DFT results

According to optB88-vdW//rev-vdW-DF2, the reaction Al(CH3CH(CH2)CH3)(Cp)* → Al(Cp)* + CH3CH(CH2)CH3* on Al/Cu-terminated η2-CuAl(001) (axes b < c < a) (remark: this method puts whole depositions too far uphill) has an energy change of the surface reaction, each species adsorbed on its own of -0.22 eV.
At the r²SCAN+rVV10//rev-vdW-DF2 level, the reaction Hf(CH3O)(MeCp)2(NH)* → Hf(CH3OH)(MeCp)2N* on Hf/N-terminated HfN(100) (remark: this method puts whole depositions too far uphill) shows an energy change of the surface reaction, each species adsorbed on its own of 1.94 eV.
According to r²SCAN on r²SCAN+rVV10 geometries, the reaction Si-C + CH3OH → Si-OCH3 + H-C of one molecule with one Si-C bond in amorphous SiOCN with 11% H (modelled as Si40O40N18C10H14) (at one 1.98 Å bond picked for a low transition state and for a low product, with the attacked Si bonded to 2 O, 1 N and 1 C, and the leaving C to 2 H and 2 Si at angles of 97°, 109° and 140° to the bond) (remark: the same calculation in r2SCAN+rVV10 missed its lab check on reaction energies; the glass is a bond-switching model) has a ΔE_r with respect to the isolated gas molecule and the empty glass host (exothermic if < 0) of -2.86 eV.
According to RPBE//rev-vdW-DF2, the reaction Al(C2H5)2Cl* → Al(C2H5)2* + Cl* on Al/Cu-terminated θ-CuAl2(101) (remark: this method puts whole depositions too far uphill) has an energy change of the surface reaction, each species adsorbed on its own of 0.06 eV.
According to RPBE//rev-vdW-DF2, the conversion of cyclo[CH(CH3)CH2N(CH3)2SiO]* into SiN(CH2CH(CH3)(O))(CH3)2* on nickel(111) (remark: not checked against measurements) has an energy change of the surface reaction, each species adsorbed on its own of 1.50 eV.
According to RPBE//r²SCAN+rVV10, the reaction O-GaEt2* + O → O-GaEt(CH2CH2)* + OH (hydrogen abstraction by a radical; following O-H* + GaEt3 → O-GaEt2* + C2H6; the grafted Ga is bonded to one O and one OH of the surface) on SiO2(101) (α-cristobalite, 4.9 single silanols/nm²) (simulation box cross-sectional area: 1.63 nm2) (remark: not checked against measurements) has a final-state energy with the by-product desorbed, referenced to the isolated reactants of -0.54 eV.
At the RPBE//rev-vdW-DF2 level, CH3CHCHC* → CH2CHCHC* + H* on the Si-terminated (10-11) surface of hexagonal MoSi2 (remark: not checked against measurements) shows an energy change of the surface reaction, each species adsorbed on its own of 0.09 eV.
According to RPBE//rev-vdW-DF2, the reaction CHCHCHCHCHCH* + O* → CHCHCHCHCCH* + OH* on W(110) (remark: not checked against measurements) has an energy change of the surface reaction, each species adsorbed on its own of 0.31 eV.
According to rev-vdW-DF2//r²SCAN+rVV10, the etch step (*Ge)2(*GeH)Ge• + Cl2(g) → (*Ge)2(*GeH)GeCl + Cl(g) (the dangling bond taking Cl from Cl2) on Ge(100)-(2×1):H with one H per dimer atom (simulation box with 1.28 nm² in-plane area) (remark: not checked against measurements; other bonds change too; without the halogen atom's spin-orbit coupling) has a ΣE(isolated products) − ΣE(isolated reactants) of -0.93 eV and an energy of the adsorbed products relative to the separated reactants of -2.70 eV.
At the r²SCAN+rVV10 level, the reaction H* + H* → H2(g) (recombinative desorption) at the two atoms of one dimer (Si-H and Si-H) on 3C-SiC(001)-2×1:H (slab model with a 1.52 nm² lateral cell) (remark: not checked against measurements; other bonds change too) shows an energy change of reaction, final state = separated products of 3.16 eV, a pre-desorption reaction energy (to adsorbed products) of 3.10 eV and a desorption energy of the gas-phase product of 0.06 eV.
According to optB88-vdW//rev-vdW-DF2, *N2O → *N2 + *O on CO*-precovered Ru(0001), 9.8 CO* nm⁻² (slab area 1.02 × 10⁻¹⁴ cm² per cell) (remark: not checked against measurements) has an energy change of the surface reaction, each species adsorbed on its own of -2.81 eV.
At the r²SCAN+rVV10//rev-vdW-DF2 level, the reaction Mo(NH2)(PF3)2* → Mo(NH)(PF3)2* + H* on Mo/N-terminated β-Mo2N(001) (remark: this method puts whole depositions too far uphill) shows an energy change of the surface reaction, each species adsorbed on its own of 0.09 eV.
At the optB88-vdW//rev-vdW-DF2 level, the dissociation of adsorbed CH3CH into adsorbed CH3C and H on Si/Ti-terminated C54 TiSi2(131) (a < b < c setting) (remark: not checked against measurements) shows an energy change of the surface reaction, each species adsorbed on its own of 0.29 eV.
At the RPBE//rev-vdW-DF2 level, Ni(CH3)Cl(a) → NiCl(a) + CH3(a) at the Al-terminated NiAl(100) surface (remark: this method puts whole depositions too far uphill) shows an energy change of the surface reaction, each species adsorbed on its own of -0.27 eV.
According to RPBE//rev-vdW-DF2, the reaction CO2* → CO* + O* on Rh(100) (remark: not checked against measurements) has an energy change of the surface reaction, each species adsorbed on its own of -0.76 eV.
At the optB88-vdW//rev-vdW-DF2 level, cleavage of the ring–SiCl2 bond in cyclo[C(CH3)(SiCl2)CHCHCHCH]*, giving (MeCp)* and SiCl2*, on the (210) face of HfSi terminated by Si (axes b < c < a) (remark: not checked against measurements) shows an energy change of the surface reaction, each species adsorbed on its own of -0.66 eV.
According to r²SCAN+rVV10//rev-vdW-DF2, *CH3OH → *CH3O + *H on CO*-precovered Ir(111), 3.9 CO* nm⁻² (slab area 1.03 × 10⁻¹⁴ cm² per cell) (remark: not checked against measurements) has an energy change of the surface reaction, each species adsorbed on its own of 0.26 eV.
At the RPBE//r²SCAN+rVV10 level, the reaction O-Si(OEt)3* + H2O → O-Si(OH)(OEt)2* + EtOH (co-reactant's ligand exchange; following O-H* + Si(OEt)4 → O-Si(OEt)3* + EtOH; the grafted Si is bonded to two O of the surface) on hydroxylated m-HfO2(-111) with 2.3 terminal and 2.3 bridging OH groups per nm² (slab model with a 1.31 nm² lateral cell) (remark: not checked against measurements; other bonds change too) shows an energy change on going from the separated reactants to the separated products of -0.17 eV, a reaction energy ΔE, separated reactants → adsorbed products (before desorption) of 0.20 eV and a desorption energy of the gas-phase product of -0.37 eV.
According to r²SCAN+rVV10//rev-vdW-DF2, the reaction Ti(cyclo[CCHCHCHCH])* → Ti* + cyclo[CCHCHCHCH]* on Al-terminated γ-TiAl(110) precovered with 15.3 Al per nm² (slab area 1.37 × 10⁻¹⁴ cm² per cell) (remark: this method puts whole depositions too far uphill; the surface itself rearranges; the layer rearranges into a higher form than its reference, and a lower one may exist; the energy of spin polarization is rev-vdW-DF2's; the slab's lower magnetic state isn't used) has an energy change of the surface reaction, each species adsorbed on its own of 1.96 eV.
At the RPBE//rev-vdW-DF2 level, Al(C2H5)2(a) → Al(C2H5)(a) + C2H5(a) at the Al-terminated Ni2Al3(10-11) surface (remark: this method puts whole depositions too far uphill) shows an energy change of the surface reaction, each species adsorbed on its own of -0.80 eV.
At the r²SCAN+rVV10//rev-vdW-DF2 level, the CNH* → CN* + H* step on Al-terminated D0₂₃-ZrAl3(110) (remark: not checked against measurements) shows an energy change of the surface reaction, each species adsorbed on its own of -0.40 eV.
According to r²SCAN+rVV10//rev-vdW-DF2, the reaction SiIOCH3* → CH3O* + SiI* on Si-terminated ZrSi2(021) (axes c < a < b) (remark: not checked against measurements) has an energy change of the surface reaction, each species adsorbed on its own of -0.80 eV.
According to optB88-vdW//rev-vdW-DF2, the reaction HI* → H* + I* on Si-terminated tetragonal WSi2(112) precovered with 4.8 Cl per nm² (1.24 nm² cell) (remark: not checked against measurements; the surface itself rearranges; the layer rearranges into a higher form than its reference, and a lower one may exist) has an energy change of the surface reaction, each species adsorbed on its own of -0.95 eV.
According to rev-vdW-DF2 on r²SCAN+rVV10 geometries, the reaction Ga-O + HBr → Ga-Br + H-O of one molecule with one Ga-O bond in a-Ga2O3 (representative scissile bond of 2.01 Å, attacked Ga center 6-fold coordinated by O, departing O 3-fold by Ga, angled 107° and 131° from that bond) (remark: the same calculation in r2SCAN+rVV10 missed its lab check on reaction energies; a learned potential made the glass; other bonds change too; the search is unsure in glasses with a metal; the molecule falls apart with no barrier) has a ΔE_r with respect to the isolated gas molecule and the empty glass host (exothermic if < 0) of 1.46 eV.